formula, system, method, remark, armchair-direction 2D stress (positive in tension) [N/m], 2D stress in the zigzag direction (tensile positive) [N/m]
single SnTe sheet adopting the SnS crystal structure, "biaxially strained by -1%, initialized in a polar state and then relaxed", r2SCAN, not checked against measurements, -0.36, -0.60
single SnSe sheet adopting the SnS crystal structure, "strained by +2% along armchair and clamped along zigzag, atoms relaxed from a polar structure", r2SCAN, not checked against measurements, 0.27, 0.33
an SnS-type monolayer of GeS, "at +4% strain along the armchair axis with the other axis held, relaxed from a polar start", r²SCAN+rVV10, not checked against measurements, 0.66, 0.64
single layer of SnS-type SnS, "biaxially strained by +1%, initialized in a polar state and then relaxed", LDA, not checked against measurements, 0.44, 0.59
single GeSe sheet adopting the SnS crystal structure, "strained by +2% along armchair and clamped along zigzag, atoms relaxed from a polar structure", r2SCAN, not checked against measurements, 0.29, 0.32